First-principles data

## solid Ca(C9H23N3)(C2H12B2N)2 (C9H23N3 has SMILES CN(C)CCN(C)CCN(C)C, C2H12B2N has SMILES [BH3-][N+]([BH3-])(C)C), molecular crystal, space group P21/c, Z = 4 in the primitive cell, hypothetical structure based on the Ba analogue
rev-vdW-DF2 results
average Ca–N bond length: 2.687 Å
average Ca–B bond length: 2.911 Å
smallest intermolecular B–H separation: 2.73 Å
shortest intermolecular H···H distance: 2.08 Å
smallest intermolecular C–H separation: 2.91 Å